Computed values

Calculations on trigonal YV7S14 in P-3 with DFT-r2SCAN yield an elastic shear modulus of 26 GPa and a Young's modulus E of 66 GPa.
Calculations on orthorhombic V3WO8 in Cmmm with DFT-r2SCAN yield an elastic shear modulus of 115 GPa and a Young's modulus E of 297 GPa.
With DFT-r2SCAN, we obtain for Sc2Mg2Zr2Nb4NiAl9 in R-3m an elastic shear modulus of 81 GPa and a Young's modulus E of 197 GPa.
With DFT-r2SCAN, we obtain for monoclinic Cu6PtO8 in C2/m an elastic shear modulus of 29 GPa and a Young's modulus E of 78 GPa.
Calculations on triclinic ReB6O12 in P-1 with DFT-r2SCAN yield an elastic shear modulus of 24 GPa and a Young's modulus E of 62 GPa.
With DFT-r2SCAN, we obtain for orthorhombic Li2SnO3 in Fddd an elastic shear modulus of 59 GPa and a Young's modulus E of 149 GPa.
Calculations on monoclinic Ba2H3(OH) in P21/m with r²SCAN+rVV10 yield an elastic shear modulus of 18 GPa and a Young's modulus E of 46 GPa.
Calculations on Cs2Sr3Ti4O11F2 in Fmm2 with r²SCAN+rVV10 yield an elastic shear modulus of 40 GPa and a Young's modulus E of 102 GPa.
Calculations on rhombohedral ScIn2W2N4 in R-3m with r²SCAN+rVV10 yield an elastic shear modulus of 88 GPa and a Young's modulus E of 227 GPa.
With DFT-r2SCAN, we obtain for monoclinic HfTeCl3 in P2/c an elastic shear modulus of 4 GPa and a Young's modulus E of 10 GPa.
Calculations on orthorhombic Ca2Sc2O5 in Cmcm with r²SCAN+rVV10 yield an elastic shear modulus of 79 GPa and a Young's modulus E of 203 GPa.
With DFT-r2SCAN, we obtain for HfCoGa in P-62m an elastic shear modulus of 80 GPa and a Young's modulus E of 205 GPa.
Calculations on cubic PtCu6Ga in Fm-3m with DFT-r2SCAN yield an elastic shear modulus of 49 GPa and a Young's modulus E of 134 GPa.
With DFT-r2SCAN, we obtain for orthorhombic ZrCuHg in Pnma an elastic shear modulus of 37 GPa and a Young's modulus E of 99 GPa.
Calculations on KNa2SbO4 in P2/c with DFT-PBEsol yield an elastic shear modulus of 43 GPa and a Young's modulus E of 106 GPa.
Calculations on triclinic Ba4Ce3O9(O2) in P-1 with DFT-r2SCAN yield an elastic shear modulus of 42 GPa and a Young's modulus E of 112 GPa.